Simulation summary

AlInGa2P3As (Imm2); GGA-PBEsol; volume: 22.1 Å³ per atom